Calculated properties

one-shot HSE06 on r²SCAN+rVV10 orbitals and geometries run on free-standing (100) slab of antipolar orthorhombic (Pbca) Hf0.5Zr0.5O2 with 2 cation layers, indices in the a, b, c = 10.0, 5.2, 5.1 Å setting, Hf/Zr alternating plane by plane, adsorbate-free (remark: not checked against measurements) finished: specific surface energy (mean of both faces) = 1.68 J m-2, relative energy ΔE referenced to monoclinic P21/c bulk = 1443.8 meV per cation, ΔE_bulk of the parent phase relative to the m-phase (P21/c) = 54.8 meV per cation